Computed values

Within ωB97X-D3(BJ), gaseous TaCl4(dmp) (name: tetrachloro(3-dimethylaminopropyl)tantalum) is found to have an angle subtended at Ta by C and N of 75 °, a smallest Cl–Ta–Cl valence angle of 90 °, a maximum Cl–Ta–Cl valence angle of 173 °, a smallest Cl–Ta–N bond angle of 80 ° and a largest Cl–Ta–N bond angle of 172 °.
Within rev-vdW-DF2, an ordered monolayer of the thiol C8H18S (R-SH → RS* + H*, R = octyl, H* on a surface anion) on clean (10-10) facet of AlN (Γ = 2.59 molecules nm⁻², 2/cell) (remark: this kind of calculation missed its lab check; such changes were mostly too negative) is found to have a work function shift relative to the uncoated surface, from the vacuum potential step in the absence of band bending of -0.72 eV.
The band of the umbrella of CH3 bonded to C (mixed with the wag of CH2 bonded to C and N; 3 modes per cell) at the reacting site after the step O-H* + Hf(NEtMe)4 → O-Hf(NEtMe)3* + HNEtMe on (OH + H)/Si(100)-(2×1) with one pair on every dimer and all pairs oriented alike along the row (A_cell = 1.2 nm²) was studied in r²SCAN+rVV10 (remark: the product may have lower forms), where its min. harmonic freq. in the band equals 1379 1/cm, its upper end of the band's harmonic frequency range equals 1397 1/cm, its harmonic vibrational wavenumber for light polarised along the surface normal equals 1394 1/cm and its ν̃_harm for in-plane polarised light equals 1381 1/cm.
Within RPBE//r²SCAN+rVV10, the reaction OMe* + H* → MeOH (ligand's removal by adsorbed hydrogen; following MeOH → OMe* + H*) on unpassivated Mo(110) surface (lateral cell area of 1.12 nm²) (remark: not checked against measurements) is found to have a net reaction energy to the desorbed, separated products of 1.55 eV, a reaction energy to the adsorbed products, before desorption of 1.41 eV and an energy cost of desorbing the gaseous product from the surface of 0.14 eV.
Within binary-encounter-Bethe (BEB) theory on Hartree-Fock orbitals with an ωB97M-V threshold, gaseous Hf(NMe2)2(OMe) (name: bis(dimethylamido)(methoxo)hafnium) (remark: not checked against measurements; Hartree-Fock's electronic state may differ from DFT's) is found to have a total EI cross section (50 eV) of 23.1 Å², a total EI cross section (70 eV) of 24.5 Å², a total EI cross section (100 eV) of 24.0 Å², a total EI cross section (200 eV) of 19.2 Å², a total EI cross section (500 eV) of 11.3 Å² and a total EI cross section (1000 eV) of 6.87 Å².
Within LDA, vacancy-compensated Ba-doped ZrO2 (monoclinic, P21/c) with 3.12% Ba on cation sites and 1.56% vacancies on O sites (εxx = εyy = -2% referred to the polar phase's (001) plane, this phase's own lowest-energy orientation, one SQS realization, Zr31BaO63) (remark: not checked against measurements) is found to have an energy above the polar Pca2_1 film of -13.5 meV per formula unit.
B2H6 adsorbed on hydroxylated monoclinic HfO2(-111), with 2.3 terminal OH, 2.3 bridging OH and 2.3 H2O per nm² (coverage 0.76 per nm², intact) was studied in HSE06-D3//r²SCAN+rVV10 (remark: not checked against measurements), where its Ead (negative values indicate attraction to the surface) equals -0.50 eV.
the intermediate in the aqueous cleavage of the Si-O bond of Si(CH3)3-OSiH3 (a cluster model of a low-k organosilicate) by F⁻ (3 further explicit waters, etchant at 1 mol/L, associative path; at this point: adduct) was studied in ωB97M-V/SMD//B3LYP-D4, where its Si–O(leaving group) Wiberg bond index equals 0.45, its net atomic charge of the silicon centre from intrinsic atomic orbitals equals 1.54 e, its charge of the departing O atom in the intrinsic atomic orbital basis equals -1.02 e and its new-bond Si–F Wiberg index equals 0.33.
Within optB88-vdW//rev-vdW-DF2, the reaction Ti(N(CH3)2)Cl2* → Ti(N(CH3)2)Cl* + Cl* on N/Ti-terminated TiN(100) (remark: this method puts whole depositions too far uphill) is found to have a reaction energy with each species adsorbed separately of 0.69 eV.
Within rev-vdW-DF2, the reaction Ni(CH2CHCH2)(Cp)* → Ni(Cp)* + CH2CHCH2* on Al/Ni-terminated NiAl(110) precovered with 2.1 CH2CHCH2 per nm² (lateral cell area: 0.94 nm²) (remark: DFT didn't follow the whole path) is found to have a d(Ni–C) at the transition state for the bond being cleaved of 1.99 angstrom, an abs(ν_imag) at the TS, rigid slab of 107 1/cm, a net Bader charge of the adsorbate at the transition state of -0.17 e and a ZPE difference between transition state and initial state of -0.07 eV.
AlHF2 adsorbed on the Rh (111) facet was studied in detailed balance with unit sticking on optB88-vdW//rev-vdW-DF2 (remark: the same calculation in rev-vdW-DF2 missed its lab check on binding energies; a bond is so stretched that an adsorbate may be little more than its pieces), where its base-10 logarithm of the desorption rate constant in s⁻¹ at 200 °C equals -7.6, its base-10 logarithm of the desorption rate constant in s⁻¹ at 300 °C equals -3.5 and its base-10 logarithm of the desorption rate constant in s⁻¹ at 400 °C equals -0.7.
Within binary-encounter-Bethe (BEB) theory on Hartree-Fock orbitals with an ωB97M-V threshold, gaseous NbEtF4 (name: ethyltetrafluoroniobium) (remark: not checked against measurements; Hartree-Fock's electronic state may differ from DFT's) is found to have a total EI cross section (12 eV) of 0.121 Å², a total EI cross section (15 eV) of 0.440 Å², a total EI cross section (20 eV) of 1.91 Å², a total EI cross section (30 eV) of 5.74 Å², a total EI cross section (50 eV) of 9.70 Å² and a total EI cross section (70 eV) of 11.3 Å².
the gas-phase dissociative ionization e⁻ + GeMe2Cl2 → GeMeCl2 + CH3⁺ + 2 e⁻ was studied in CCSD(T)//ωB97X-D3(BJ) (remark: not checked against measurements), where its thermochemical threshold at 0 K equals 13.25 eV.
Within DD-PBE0 on HSE06 geometries, Ge on the Al site next to a H interstitial defect in α-alumina [#167] (charge -1, spin 1/2, about C3 symmetry, nucleus: Al with 6 O at 1.90 to 1.93 Å, 2.99 Å from the atom with the most spin) (remark: the isotropic part lacks core polarization) is found to have an isotropic ²⁷Al HFCC of -3.88 MHz and a ²⁷Al anisotropic hyperfine constant b (A∥ = a + 2b) of 0.74 MHz.
Within HSE, Co on the Si site in zinc-blende Si0.5Ge0.5 (ordered phase of the alloy, minimum-energy defect configuration at each q) (remark: not checked against measurements) is found to have an acceptor ionization energy (0/−1) of 0.33 eV, a pressure coefficient of ε(0/-1) − EV of 7 meV/GPa and a d[EC − ε(0/-1)]/dP of -24 meV/GPa.
the gas-phase dissociation IrF2Cl2 → IrF2Cl + Cl was studied in ωB97M-V//ωB97X-D3(BJ) (remark: not checked against measurements), where its dissociation energy at 0 K equals 2.41 eV.
Within LAK on r²SCAN geometries, an O atom (of a hydroxyl; neighbours Ga at 2.12 Å (which has 5 O), In at 2.23 Å (6 O), In at 2.27 Å (5 O); H at 0.964 Å; 0.96 Å from the defect) at interstitial H (charge +1; as a hydroxyl; nearest metals In at 2.6 Å, Ga at 2.6 Å, In at 3.0 Å, Ga at 3.0 Å and Zn at 3.5 Å) in amorphous InGaZnO4 of low density (5.53 g/cm³) (remark: such values missed their lab check; a learned potential made the glass; includes a lasting rearrangement of the glass) is found to have a nuclear quadrupole coupling constant C_Q of ¹⁷O of -7.11 MHz and an asymmetry parameter η of the electric field gradient tensor of 0.30.
gaseous SnMe3(NHMe) (name: trimethyl(methylamido)tin) was studied in B2GP-PLYP-D3(BJ)//ωB97X-D3(BJ) (remark: not checked against measurements; the ion is at best metastable), where its electron affinity (adiabatic) equals -0.58 eV and its first VDE of the corresponding monoanion equals 0.76 eV.
gaseous IrCp(CO)(PF3) was studied in PBE0-D3(BJ), where its electric dipole moment equals 3.85 D, its HOMO level equals -6.16 eV, its calculated energy difference between the LUMO and the HOMO equals 5.34 eV, its zero-point energy (ZPE) equals 274.1 kJ mol⁻¹, its standard molar entropy S°_m(298 K) equals 462 J/(mol K) and its wavenumber of the strongest IR-active mode in the harmonic approximation equals 2102 1/cm.
Vacancy-mediated migration of Cu in tungsten disilicide [#139] (substitutional on the W site, paired with V_W) was studied in RPBE on r²SCAN geometries (remark: the same calculation in r2SCAN missed its lab check; may not be converged with the cell's size; an upper bound), where its diffusion activation energy at constant vacancy concentration equals 6.21 eV.
2H-MoSe2 (P63/mmc) with Ta on 3.12% of the Mo sites (5.0×10²⁰ cm⁻³) (bulk layered crystal, periodic array of neutral dopants, at the undoped r2SCAN+rVV10 lattice, no spin-orbit coupling) was studied in TASK on r²SCAN+rVV10 geometries (remark: not checked against measurements), where its energy of the conduction valley at 0.25 of the way from K to H relative to the band edge (undoped host) equals 0.033 eV, its change on doping in the energy of the conduction valley at 0.25 of the way from K to H relative to the band edge equals 0.006 eV, its depth of the valence valley at K below the valence band edge (undoped host) equals 0.330 eV and its change on doping in the depth of the valence valley at K below the valence band edge equals -0.065 eV.
the gas-phase dissociative electron attachment e⁻ + Ir(hfac)(C2H4) → Ir(C2H4) + hfac⁻ (hfac: hexafluoroacetylacetonato) was studied in PBE0-D3(BJ)//ωB97X-D3(BJ) (remark: not checked against measurements), where its thermochemical threshold at 0 K equals -0.01 eV.
Within GGA-PBEsol, YPdTl [#189] (geometry optimized at the r²SCAN level) is found to have an a-axis ρ₀λ figure of merit in the constant-mean-free-path approximation of 28.8 ×10⁻¹⁶ Ω m², a ρ₀λ product along c (constant mean free path approximation) of 9.53 ×10⁻¹⁶ Ω m² and a ratio λ/⟨σ⟩ of mean free path to direction-averaged conductivity (constant λ) of 17.2 ×10⁻¹⁶ Ω m².
the aqueous species Pb(NH2OH)(H2O)5²⁺ (pentagonal pyramidal, singlet, ligand bound by 1 O on N, protonated at amine N; ligand, in any protonation state: hydroxylamine) was studied in ωB97M-V/SMD//B3LYP-D4 with 12 explicit outer waters, where its net IAO charge on the outer-sphere waters equals 0.34 e.
Within r²SCAN+rVV10, antipolar orthorhombic (Pbca) HfO2 with Si on 6.25% of the cation sites, with the dopants filling adjacent cation planes in turn, normal to the polar phase's c axis (stress-free, Hf30Si2O64 cell) (remark: not checked against measurements) is found to have an energy above the polar orthorhombic phase (Pca2_1) of 14.3 meV per formula unit.
Mg on the C site in zinc-blende silicon carbide (relaxed off-site Mg, interstitial–vacancy-like configuration, defect charge +4) was studied in r²SCAN, where its minimum principal value of the onsite force-constant tensor Φii of the magnesium atom equals 8.9 eV/Å², its intermediate principal on-site spring constant k_mid of magnesium equals 17.9 eV/Å² and its on-site IFC of Mg (stiffest axis) equals 17.9 eV/Å².
Within GGA-PBEsol, C substituting for Al in an off-center position in rhodium aluminide [#221] (remark: it's magnetic in only some functionals) is found to have an on-site magnetic moment of the C point defect, component along the net moment of the supercell of 0.00 μ_B.
Within optB88-vdW//r²SCAN+rVV10, the reaction O-H* + Ru(PhEt)(Et-chd) → O-Ru(PhEt)(Et-chd·H)* (Ru(PhEt)(Et-chd) = (1-ethyl-1,4-cyclohexadiene)(ethylbenzene)ruthenium) on amorphous Ta2O5 with 4.7 OH per 100 Å² of surface (slab cell with a surface area of 1.27 nm²) (remark: not checked against measurements; a structure isn't fully relaxed; one patch of a glass that a learned potential made; the path runs on past a lower product; the slab has a lower form) is found to have an E(adsorbed products) − E(separated reactants) of -1.24 eV.
The reaction O-[C3H9Si]* + HfCl4 → O-HfCl3* + [C3H9Si]Cl at a full inhibitor layer of (dimethylamino)trimethylsilane (bound by SiMe3(NMe2) + H* → SiC3H9* + C2H7N; 2.7 per nm²) on amorphous WO3 surface bearing 4.1 OH groups per square nanometer, a model of the native oxide on W metal (slab cell with a surface area of 1.46 nm²) was studied in HSE06-D3(BJ)//r²SCAN+rVV10 (remark: not checked against measurements; from a constrained structure, not a true saddle; one patch of a glass that a learned potential made), where its ETS relative to the separated reactants equals 1.67 eV and its reaction barrier from the adsorbed state equals 2.22 eV.
Within RPBE//r²SCAN+rVV10, the reaction Cl(g) → Cl(surface) on initially unpassivated copper (110) surface with chlorine adsorbed to an areal density of 5.6 atoms/nm² (A = 0.72 nm² per surface cell) (remark: r2SCAN+rVV10 missed its lab check) is found to have an avg. reaction energy, zero to current coverage of -3.14 eV.
F atom loss from gaseous SnF3Cl to form SnF2Cl was studied in PBE0-D3(BJ)//ωB97X-D3(BJ) (remark: not checked against measurements), where its dissociation energy at 0 K equals 4.40 eV.
Ru(PF2)2(PF3)2 adsorbed on the Ru (0001) facet was studied in rev-vdW-DF2 (remark: this method missed its lab check), where its E_f (vs. Ru(s), HF(g), PH3(g), H2(g)) equals -10.61 eV.